Calculated properties

compound  space group  method  result
HfPd$_{4}$Pt$_{4}$  I4/mmm  r2SCAN meta-GGA  average Bader charge of Hf 1.98 e; average Bader charge of Pd -0.06 e; average Bader charge of Pt -0.44 e
AlGaS$_{2}$  C2/c  r2SCAN+rVV10  average Bader charge of Ga 0.64 e; average Bader charge of Al 2.34 e; average Bader charge of S -1.49 e
LaPd$_{6}$Sn  P4/mmm  r2SCAN meta-GGA  average Bader charge of La 1.47 e; average Bader charge of Pd -0.39 e; average Bader charge of Sn 0.87 e
Hf2RhAu  C2/m  r2SCAN meta-GGA  average Bader charge of Hf 1.71 e; average Bader charge of Rh -1.81 e; average Bader charge of Au -1.60 e
As$_{4}$BrO$_{6}$Tl  P6/mmm  r2SCAN+rVV10  average Bader charge of Tl 0.86 e; average Bader charge of As 1.76 e; average Bader charge of O -1.20 e; average Bader charge of Br -0.70 e
Ca$_{2}$MnO$_{6}$Ti  P2$_{1}$/c  r2SCAN+U  average Bader charge of Ca 1.60 e; average Bader charge of Mn 2.03 e; average Bader charge of Ti 2.36 e; average Bader charge of O -1.27 e
BiFSr$_{2}$  Cmce  r2SCAN+rVV10  average Bader charge of Sr 1.45 e; average Bader charge of Bi -1.99 e; average Bader charge of F -0.90 e
Au$_{2}$Pd$_{3}$Y  Cmmm  r2SCAN meta-GGA  average Bader charge of Y 1.79 e; average Bader charge of Pd -0.31 e; average Bader charge of Au -0.43 e
YPt7Sb2  I4/mmm  r2SCAN meta-GGA  average Bader charge of Y 1.81 e; average Bader charge of Pt -0.54 e; average Bader charge of Sb 0.98 e
GePt$_{4}$Sc$_{2}$Si  Amm2  r2SCAN meta-GGA  average Bader charge of Sc 1.70 e; average Bader charge of Pt -1.14 e; average Bader charge of Ge 0.28 e; average Bader charge of Si 0.88 e
Mn$_{3}$Ni$_{12}$Zn  P4/mmm  r2SCAN meta-GGA  average Bader charge of Mn 0.68 e; average Bader charge of Ni -0.20 e; average Bader charge of Zn 0.31 e
Br$_{6}$IrKNi  P312  r2SCAN+U+rVV10  average Bader charge of K 0.86 e; average Bader charge of Ni 1.01 e; average Bader charge of Ir 0.72 e; average Bader charge of Br -0.43 e